First-principles data

compound	space group	method	DD-r²SCANH direct–fundamental gap difference Eg,dir − Eg [eV]
LT-Mg2NiH4	-	DD-r2SCANH	0.11
Bi2Th3O8I2	I4/mmm	DD-r2SCANH with spin-orbit coupling	0.16
RbBiP2O7	P1	DD-r2SCANH with spin-orbit coupling	0.12
Ca2PdI2	P-3m1	DD-r2SCANH with spin-orbit coupling	0.09
alpha-LiAlO2	R-3m	DD-r2SCANH	0.10
NaH2BCO5	P-1	DD-r2SCANH	0.00
Pb3ZrF10	Cmcm	DD-r2SCANH with spin-orbit coupling	0.09
Li3SbS4	I-42m	DD-r2SCANH with spin-orbit coupling	0.05
sulvanite Cu3NbTe4	-	DD-r2SCANH with spin-orbit coupling	0.55
K2CuRhCl6	Fm-3m	DD-r2SCANH with spin-orbit coupling	0.53
BeCN2	R3m	DD-r2SCANH	1.94
RbPaS3	Pm-3m	DD-r2SCANH with spin-orbit coupling	0.00
Lu2NbO5(OH)	Pc	DD-r2SCANH with spin-orbit coupling	0.21
B-type Lu2O3	-	DD-r2SCANH with spin-orbit coupling	0.03
Cs2NbOF5	I4mm	DD-r2SCANH with spin-orbit coupling	0.01
Rb5K5Cd3O8	Cm	DD-r2SCANH with spin-orbit coupling	0.02
CuAlO2	I-4m2	DD-r2SCANH with spin-orbit coupling	1.39
TlYTe2	R-3m	DD-r2SCANH with spin-orbit coupling	0.78
Cs2AgBiBr6 double perovskite	-	DD-r2SCANH with spin-orbit coupling	0.59
Sr3SiH2	Pnma	DD-r2SCANH with spin-orbit coupling	0.01
Li2MgTiO4	P4122	DD-r2SCANH	0.04
H2O	P41212	DD-r2SCANH	0.00
Cs2PtS2	Immm	DD-r2SCANH with spin-orbit coupling	0.37
Ta3SBr7	Cm	DD-r2SCANH with spin-orbit coupling	0.02
Rb(ClO4)Ne	P63mc	DD-r2SCANH with spin-orbit coupling	0.00
Sr2BiTaO6	R3	DD-r2SCANH with spin-orbit coupling	0.07
Na3PaSe4	P2/c	DD-r2SCANH with spin-orbit coupling	0.02
BeV2SiO8	P-4	DD-r2SCANH	0.00
ZnAl2S4	Fd-3m	DD-r2SCANH with spin-orbit coupling	0.00
ScPO4	F-43m	DD-r2SCANH	0.00
K3B6O10Cl	R3m	DD-r2SCANH	0.00
Ca2Al2(B2O5)(BO3)2	C2/c	DD-r2SCANH	0.12